Relaxed structures from a DFT study of Ru(PF3)2 adsorbed on Ru/Si-terminated CsCl-type RuSi(110) precovered with 6.2 P per nm²

They can include metastable forms and reference structures, such as a clean host or a free molecule. Learned potentials proposed many of the starting structures, and made any amorphous part.

A slab (F6P8Ru33Si32), relaxed in rev-vdW-DF2 with the first 32 atoms held:
79
Lattice="10.1525 0 0 -3.3842 9.5719 0 0 0 25" pbc="T T F"
Ru 0.846 1.196 6
Si 3.384 1.196 6
Ru 5.922 1.196 6
Si 8.46 1.196 6
Si 0 3.59 6
Ru 2.538 3.59 6
Si 5.076 3.59 6
Ru 7.614 3.59 6
Ru -0.846 5.982 6
Si 1.692 5.982 6
Ru 4.23 5.982 6
Si 6.768 5.982 6
Si -1.692 8.375 6
Ru 0.846 8.375 6
Si 3.384 8.375 6
Ru 5.922 8.375 6
Si 0 0 8.072
Ru 2.538 0 8.072
Si 5.076 0 8.072
Ru 7.614 0 8.072
Ru -0.846 2.393 8.072
Si 1.692 2.393 8.072
Ru 4.23 2.393 8.072
Si 6.768 2.393 8.072
Si -1.692 4.786 8.072
Ru 0.846 4.786 8.072
Si 3.384 4.786 8.072
Ru 5.922 4.786 8.072
Ru -2.538 7.179 8.072
Si 0 7.179 8.072
Ru 2.538 7.179 8.072
Si 5.076 7.179 8.072
Ru 0.848 1.182 10.141
Ru 5.935 1.199 10.089
Ru 2.531 3.598 10.113
Si 5.115 3.591 10.116
Ru 7.598 3.609 10.128
Ru -0.837 5.966 10.134
Si 1.655 5.99 10.144
Ru 4.233 5.978 10.124
Ru 5.917 8.386 10.121
Si 3.348 1.212 10.171
Si 8.458 1.183 10.181
Si 0.031 3.541 10.178
Si 6.748 6.018 10.173
Si -1.702 8.401 10.215
Ru 0.856 8.379 10.163
Si 3.394 8.384 10.159
Si 3.335 4.774 12.042
Ru 4.335 2.419 12.118
Si 8.442 4.783 12.094
Ru 2.623 0.045 12.239
Si 5.07 0.122 12.227
Ru -0.818 2.416 12.178
Si 6.808 2.352 12.242
Ru 2.552 7.09 12.249
Ru 7.541 7.15 12.186
Si -0.053 7.169 12.207
Si 5.067 7.158 12.219
Ru 4.153 9.471 12.186
Si 10.129 0.005 12.27
Ru 0.826 4.76 12.273
Ru 5.912 4.79 12.28
Si 1.646 2.332 12.604
P 4.267 4.018 14.031
P -0.741 4.04 14.052
P 2.35 5.462 14.063
P 7.473 5.535 14.052
P 2.686 8.682 14.079
P 0.401 9.113 14.301
Ru 3.21 1.754 14.559
F 0.25 0.665 15.541
F 6.233 2.19 15.826
P 1.575 1.406 15.984
P 4.714 1.934 16.181
F 0.899 2.648 16.689
F 4.923 0.737 17.18
F 1.852 0.556 17.288
F 4.54 3.077 17.25

A slab (F6P8Ru33Si32), relaxed in rev-vdW-DF2 with the first 32 atoms held:
79
Lattice="10.1525 0 0 -3.3842 9.5719 0 0 0 25" pbc="T T F"
Ru 0.846 1.196 6
Si 3.384 1.196 6
Ru 5.922 1.196 6
Si 8.46 1.196 6
Si 0 3.59 6
Ru 2.538 3.59 6
Si 5.076 3.59 6
Ru 7.614 3.59 6
Ru -0.846 5.982 6
Si 1.692 5.982 6
Ru 4.23 5.982 6
Si 6.768 5.982 6
Si -1.692 8.375 6
Ru 0.846 8.375 6
Si 3.384 8.375 6
Ru 5.922 8.375 6
Si 0 0 8.072
Ru 2.538 0 8.072
Si 5.076 0 8.072
Ru 7.614 0 8.072
Ru -0.846 2.393 8.072
Si 1.692 2.393 8.072
Ru 4.23 2.393 8.072
Si 6.768 2.393 8.072
Si -1.692 4.786 8.072
Ru 0.846 4.786 8.072
Si 3.384 4.786 8.072
Ru 5.922 4.786 8.072
Ru -2.538 7.179 8.072
Si 0 7.179 8.072
Ru 2.538 7.179 8.072
Si 5.076 7.179 8.072
Ru 0.847 1.181 10.14
Ru 5.935 1.199 10.089
Ru 2.531 3.599 10.111
Si 5.115 3.591 10.116
Ru 7.598 3.609 10.129
Ru -0.836 5.966 10.135
Si 1.656 5.99 10.144
Ru 4.233 5.978 10.124
Ru 5.917 8.385 10.121
Si 3.347 1.213 10.171
Si 8.458 1.183 10.181
Si 0.032 3.541 10.178
Si 6.748 6.018 10.174
Si -1.702 8.402 10.215
Ru 0.856 8.379 10.163
Si 3.394 8.384 10.16
Si 3.335 4.773 12.041
Ru 4.334 2.42 12.117
Si 8.442 4.783 12.094
Ru 2.623 0.045 12.239
Si 5.07 0.122 12.227
Ru -0.817 2.415 12.178
Si 6.808 2.352 12.242
Ru 2.552 7.09 12.249
Ru 7.542 7.15 12.187
Si -0.052 7.169 12.208
Si 5.068 7.158 12.218
Ru 4.153 9.472 12.186
Si 10.13 0.006 12.271
Ru 0.827 4.76 12.273
Ru 5.912 4.789 12.281
Si 1.646 2.333 12.612
P 4.266 4.015 14.03
P -0.74 4.04 14.052
P 2.351 5.462 14.062
P 7.474 5.535 14.052
P 2.685 8.681 14.079
P 0.402 9.112 14.301
Ru 3.212 1.754 14.56
F 0.244 0.688 15.547
F 6.241 2.182 15.824
P 1.576 1.417 15.987
P 4.721 1.93 16.18
F 0.913 2.664 16.697
F 4.927 0.733 17.179
F 4.551 3.074 17.249
F 1.85 0.563 17.29

A slab (F6P8Ru33Si32), relaxed in rev-vdW-DF2 with the first 32 atoms held:
79
Lattice="10.1525 0 0 -3.3842 9.5719 0 0 0 25" pbc="T T F"
Ru 0.846 1.196 6
Si 3.384 1.196 6
Ru 5.922 1.196 6
Si 8.46 1.196 6
Si 0 3.59 6
Ru 2.538 3.59 6
Si 5.076 3.59 6
Ru 7.614 3.59 6
Ru -0.846 5.982 6
Si 1.692 5.982 6
Ru 4.23 5.982 6
Si 6.768 5.982 6
Si -1.692 8.375 6
Ru 0.846 8.375 6
Si 3.384 8.375 6
Ru 5.922 8.375 6
Si 0 0 8.072
Ru 2.538 0 8.072
Si 5.076 0 8.072
Ru 7.614 0 8.072
Ru -0.846 2.393 8.072
Si 1.692 2.393 8.072
Ru 4.23 2.393 8.072
Si 6.768 2.393 8.072
Si -1.692 4.786 8.072
Ru 0.846 4.786 8.072
Si 3.384 4.786 8.072
Ru 5.922 4.786 8.072
Ru -2.538 7.179 8.072
Si 0 7.179 8.072
Ru 2.538 7.179 8.072
Si 5.076 7.179 8.072
Ru 0.839 1.188 10.105
Ru 5.906 1.211 10.121
Ru 2.553 3.591 10.096
Ru 7.622 3.577 10.074
Ru -0.865 6.009 10.123
Ru 0.866 8.37 10.132
Ru 5.931 8.375 10.142
Si 3.343 1.222 10.161
Si 8.471 1.202 10.161
Si 0 3.57 10.158
Si 5.084 3.583 10.168
Si 1.683 6.007 10.17
Ru 4.221 5.986 10.168
Si 6.755 6.001 10.171
Si -1.715 8.372 10.21
Si 3.417 8.353 10.196
Si 5.059 0.026 12.061
Ru 0.823 4.725 12.118
Ru 5.994 4.667 12.141
Ru 2.547 0.087 12.173
Ru -0.809 2.425 12.168
Si 1.696 2.42 12.241
Si 6.832 2.371 12.246
Si 8.386 4.736 12.218
Si 3.247 4.824 12.199
Ru 7.618 7.096 12.237
Si 0.019 7.189 12.227
Ru 4.215 9.557 12.17
Si 0.001 0.014 12.258
Ru 4.184 2.427 12.252
Ru 2.576 7.204 12.285
Si 5.099 7.214 12.418
P 4.037 0.696 14.035
P 2.709 8.974 14.021
P -0.485 4.195 14.099
P 4.566 4.155 14.084
P -1.751 6.096 14.282
P 3.466 6.123 14.414
Ru 6.048 6.243 14.543
F 5.843 9.506 15.295
P 6.108 8.042 15.823
F 6.835 3.479 16.188
P 6.299 4.953 16.34
F -2.707 8.36 16.602
F 5.126 8.089 17.058
F 5.069 4.659 17.277
F 7.305 5.425 17.459

A slab (F6P8Ru33Si32), relaxed in rev-vdW-DF2 with the first 32 atoms held:
79
Lattice="10.1525 0 0 -3.3842 9.5719 0 0 0 25" pbc="T T F"
Ru 0.846 1.196 6
Si 3.384 1.196 6
Ru 5.922 1.196 6
Si 8.46 1.196 6
Si 0 3.59 6
Ru 2.538 3.59 6
Si 5.076 3.59 6
Ru 7.614 3.59 6
Ru -0.846 5.982 6
Si 1.692 5.982 6
Ru 4.23 5.982 6
Si 6.768 5.982 6
Si -1.692 8.375 6
Ru 0.846 8.375 6
Si 3.384 8.375 6
Ru 5.922 8.375 6
Si 0 0 8.072
Ru 2.538 0 8.072
Si 5.076 0 8.072
Ru 7.614 0 8.072
Ru -0.846 2.393 8.072
Si 1.692 2.393 8.072
Ru 4.23 2.393 8.072
Si 6.768 2.393 8.072
Si -1.692 4.786 8.072
Ru 0.846 4.786 8.072
Si 3.384 4.786 8.072
Ru 5.922 4.786 8.072
Ru -2.538 7.179 8.072
Si 0 7.179 8.072
Ru 2.538 7.179 8.072
Si 5.076 7.179 8.072
Ru 0.842 1.18 10.119
Ru 2.545 3.579 10.111
Ru -0.847 5.986 10.105
Ru 4.204 5.99 10.126
Ru 0.865 8.37 10.124
Ru 5.939 8.36 10.102
Si 3.348 1.21 10.154
Ru 5.921 1.214 10.152
Si 8.464 1.207 10.174
Si 0.013 3.565 10.181
Si 5.105 3.567 10.164
Ru 7.615 3.593 10.185
Si 1.665 6.016 10.153
Si 6.766 5.992 10.169
Si -1.708 8.357 10.189
Si 3.414 8.37 10.153
Si 5.073 0.025 12.05
Si 3.359 4.806 12.074
Ru 0.887 4.913 12.143
Ru 2.569 0.054 12.178
Si 1.66 2.435 12.235
Ru 4.165 2.427 12.249
Si -1.571 4.729 12.155
Ru 5.824 4.799 12.237
Ru 7.561 7.074 12.194
Si 5.069 7.197 12.223
Ru 4.35 9.515 12.162
Ru -0.752 2.334 12.251
Si -0.053 7.222 12.259
Ru 2.537 7.244 12.301
Si -3.32 9.49 12.286
Si 6.682 2.457 12.534
P 4.056 0.726 14.019
P 7.38 5.331 14.032
P 2.321 5.502 14.043
P 4.291 4.115 14.058
P 2.797 9.146 14.057
P -1.188 3.505 14.358
Ru 7.761 1.486 14.472
F 5.858 8.182 15.428
F 0.625 0.443 15.536
P 9.215 0.186 15.644
P 6.837 2.197 16.354
F 5.852 3.424 16.477
F 9.141 0.141 17.226
F 5.98 1.161 17.18
F 7.817 2.65 17.506

A slab (F6P8Ru33Si32), relaxed in rev-vdW-DF2 with the first 32 atoms held:
79
Lattice="10.1525 0 0 -3.3842 9.5719 0 0 0 25" pbc="T T F"
Ru 0.846 1.196 6
Si 3.384 1.196 6
Ru 5.922 1.196 6
Si 8.46 1.196 6
Si 0 3.59 6
Ru 2.538 3.59 6
Si 5.076 3.59 6
Ru 7.614 3.59 6
Ru -0.846 5.982 6
Si 1.692 5.982 6
Ru 4.23 5.982 6
Si 6.768 5.982 6
Si -1.692 8.375 6
Ru 0.846 8.375 6
Si 3.384 8.375 6
Ru 5.922 8.375 6
Si 0 0 8.072
Ru 2.538 0 8.072
Si 5.076 0 8.072
Ru 7.614 0 8.072
Ru -0.846 2.393 8.072
Si 1.692 2.393 8.072
Ru 4.23 2.393 8.072
Si 6.768 2.393 8.072
Si -1.692 4.786 8.072
Ru 0.846 4.786 8.072
Si 3.384 4.786 8.072
Ru 5.922 4.786 8.072
Ru -2.538 7.179 8.072
Si 0 7.179 8.072
Ru 2.538 7.179 8.072
Si 5.076 7.179 8.072
Ru 0.83 1.184 10.092
Si 3.329 1.219 10.135
Ru 5.97 1.188 10.118
Si 0.038 3.566 10.149
Ru 2.537 3.614 10.106
Ru 7.607 3.603 10.132
Ru -0.819 5.971 10.119
Ru 0.836 8.364 10.096
Ru 5.914 8.381 10.148
Si 8.471 1.185 10.206
Si 5.108 3.587 10.169
Si 1.692 6.006 10.197
Ru 4.213 5.991 10.225
Si 6.746 6.001 10.189
Si -1.709 8.383 10.162
Si 3.415 8.361 10.205
Si 4.956 0.033 12.008
Ru 4.181 2.336 12.118
Si -1.659 4.78 12.079
Si 10.14 0.004 12.244
Ru 2.511 0.083 12.166
Si 6.795 2.405 12.235
Ru -0.745 2.452 12.173
Si 3.469 4.657 12.195
Ru 0.899 4.791 12.245
Ru 7.6 7.138 12.163
Si -0.069 7.244 12.24
Si 1.724 2.435 12.257
Ru 5.944 4.8 12.283
Ru 2.379 7.327 12.308
Ru 4.172 9.534 12.255
Si 5.145 7.195 12.415
P 7.548 5.551 14.04
P 2.601 9.243 14.01
P 3.979 0.869 14.075
P -0.677 4.06 14.055
P 2.401 5.559 14.089
P 4.676 5.196 14.398
Ru 4.009 7.597 14.655
F -3.013 8.713 15.25
P 5.708 8.389 15.826
F 8.851 0.214 16.521
P 2.886 7.228 16.552
F 1.312 7.301 16.555
F 6.176 7.586 17.102
F 3.07 5.878 17.335
F 3.135 8.215 17.756

A slab (P6Ru32Si32), relaxed in rev-vdW-DF2 with the first 32 atoms held:
70
Lattice="10.1525 0 0 -3.3842 9.5719 0 0 0 25" pbc="T T F"
Ru 0.846 1.196 6
Si 3.384 1.196 6
Ru 5.922 1.196 6
Si 8.46 1.196 6
Si 0 3.59 6
Ru 2.538 3.59 6
Si 5.076 3.59 6
Ru 7.614 3.59 6
Ru -0.846 5.982 6
Si 1.692 5.982 6
Ru 4.23 5.982 6
Si 6.768 5.982 6
Si -1.692 8.375 6
Ru 0.846 8.375 6
Si 3.384 8.375 6
Ru 5.922 8.375 6
Si 0 0 8.072
Ru 2.538 0 8.072
Si 5.076 0 8.072
Ru 7.614 0 8.072
Ru -0.846 2.393 8.072
Si 1.692 2.393 8.072
Ru 4.23 2.393 8.072
Si 6.768 2.393 8.072
Si -1.692 4.786 8.072
Ru 0.846 4.786 8.072
Si 3.384 4.786 8.072
Ru 5.922 4.786 8.072
Ru -2.538 7.179 8.072
Si 0 7.179 8.072
Ru 2.538 7.179 8.072
Si 5.076 7.179 8.072
Ru 0.864 1.18 10.133
Ru 5.928 1.195 10.102
Ru 2.524 3.608 10.12
Si 5.103 3.581 10.15
Ru 7.604 3.601 10.139
Ru -0.844 5.953 10.113
Si 1.651 5.974 10.131
Ru 5.914 8.401 10.128
Si 3.379 1.192 10.168
Si 8.472 1.2 10.181
Si 0.021 3.546 10.169
Ru 4.198 6.011 10.172
Si 6.747 6.028 10.162
Ru 0.879 8.343 10.159
Si -1.685 8.403 10.196
Si 3.379 8.39 10.171
Ru 4.309 2.485 12.139
Si 3.371 4.798 12.102
Si 8.453 4.782 12.1
Ru 2.627 0.013 12.187
Si 1.758 2.35 12.243
Ru -0.771 2.403 12.19
Si 6.823 2.378 12.244
Ru 0.849 4.771 12.242
Si -0.078 7.123 12.175
Si 5.085 7.185 12.226
Ru 7.576 7.158 12.165
Ru 4.142 9.479 12.2
Si 5.107 0.217 12.29
Ru 5.926 4.827 12.275
Si -3.371 9.569 12.296
Ru 2.476 7.167 12.376
P -0.702 4.057 14.042
P 4.406 4.01 14.057
P 2.369 5.385 14.091
P 7.481 5.556 14.057
P 0.857 8.479 14.062
P 3.102 8.675 14.187
